First-principles data

Calculations on the reaction O-H* + HfI4 → O-HfI3* + HI at a full inhibitor layer of acetic acid (bound by AcOH + OH* → C2H3O2* + H2O; 3.4 per nm²) on amorphous SiO₂ with 4.1×10¹⁴ OH/cm² (1.45 nm² periodic slab model) with r2SCAN+rVV10 (remark: an unconfirmed saddle; one patch of a glass that a learned potential made; the slab has a lower form) yield a reacting H-I distance at the transition state of 3.96 Å, a reacting Hf-O distance at the transition state of 2.46 Å, a reacting O-H distance at the transition state of 0.96 Å and a reacting Hf-I distance at the transition state of 4.76 Å.